Fe1 Ni4 (Immm) by r²SCAN → ΔHf -0.1 eV atom⁻¹
Ba2 Hf1 Se4 (I4/mmm) by HSE → cell volume per atom 31 Å³/atom
As2 Ga1 In3 Sb2 (Cm) by r²SCAN → cell volume per atom 30 Å³/atom
Hg1 S7 Se1 Zn7 (P3m1) by rMS-RPBEl → electron effective mass m* 0.16 m_e
Bi2 Cd1 K2 Sn1 (P3m1) by PET-MAD-S 1.6 (machine-learned potential) → cell volume per atom 40 Å³/atom
Pb4Bi2O (I4/mmm) by vdW-DF-cx → C33 97.59 GPa, C44 2.11 GPa, VRH Poisson's ratio 0.395
Fe2 P1 Si1 Y1 (I4mm) by vdW-DF-cx (remark: doubtful: it includes the strain energy of another functional's geometry) → ΔHf -1.0 eV atom⁻¹
Al5 Cu2 Ru3 (P4/mmm) by mBEEF → DOS near EF (about ±0.2 eV) 0.465 states/eV per atom
Co1 Ni3 S4 (P-43m) by MACE-MPA-0 (machine-learned potential) → bulk modulus B0 54 GPa
SiTe (Cmc21), -3% biaxial strain in the (010) plane by GW (G0W0 from r2SCAN) → computed lowest direct band-gap energy E_dir 1.060 eV
low cristobalite (silica), biaxial ε∥ = -1%, (100) plane by GGA-PBEsol → E_strain 0.731 meV/atom, average in-plane stress (tensile positive) -0.396 GPa
NbAgIn2 (P4/mmm) by HSE → bulk modulus B0 114 GPa